DFT results

Q: What does evGW0@r2SCAN give for a Sn atom occupying an Al lattice site (SnAl) in K2H2AlOF5 in Cmcm (1 in 4)?
A: The computed widest band gap in the vicinity of the Fermi level is 4.605 eV and the computed electronic gap between occupied and empty levels is 4.090 eV.

Task: estimate the PBEsol result for a neutral vacancy on the Na sublattice (VNa) (site 1 of 2) in Na2AgSbCl6 in R3 (40-atom cell).
Answer: computed widest band gap in the vicinity of the Fermi level 1.940 eV and computed electronic gap between occupied and empty levels 0.000 eV

Q: What does HSE06 give for Cr substituting for Mg in Mg2Si in Fm-3m (1 in 32)?
A: The computed widest band gap in the vicinity of the Fermi level is 0.271 eV, the computed electronic gap between occupied and empty levels is 0.000 eV, the total magnetization of the cell is 4 Bohr magnetons and the highest spin moment of any atom is 3.924 Bohr magnetons.
When undoped Mg2Si (antifluorite, Fm-3m) is measured, the band gap is 0.77 eV (0 K).

Task: estimate the PBEsol result for an Au atom occupying a Zn lattice site (AuZn) in zinc blende ZnS (12.5% Au).
Answer: computed widest band gap in the vicinity of the Fermi level 1.320 eV and computed electronic gap between occupied and empty levels 0.000 eV
Measurements on undoped ZnS (sphalerite, F-43m) find a band gap of 3.7 eV (0 K).

Q: What does HSE06 give for Bi substituting for Se in CuAl2AsSe2 in I-4m2 (1 in 10) (remark: doubtful)?
A: The computed widest band gap in the vicinity of the Fermi level is 0.761 eV.

Task: estimate the HSE06 result for hexagonal-diamond germanium.
Answer: computed widest band gap in the vicinity of the Fermi level 0.491 eV and computed electronic gap between occupied and empty levels 0.491 eV

Task: estimate the HSE06 result for SnGe7Se7Te in Pmm2.
Answer: computed widest band gap in the vicinity of the Fermi level 0.261 eV and computed electronic gap between occupied and empty levels 0.261 eV

Task: estimate the TPSSh result for an In atom occupying a Sc lattice site (InSc) in Sc6TeO12 in R-3 (1 in 12).
Answer: computed widest band gap in the vicinity of the Fermi level 4.693 eV and computed electronic gap between occupied and empty levels 4.693 eV